Au(110) [Fm-3m]/Fe3Al(110) [Fm-3m], coincidence cell 4 by r2SCAN+rVV10 -> W_sep 3.13 J/m2, minimum interfacial distance 2.53 Å, work function difference (Au minus Fe3Al) 0.254 eV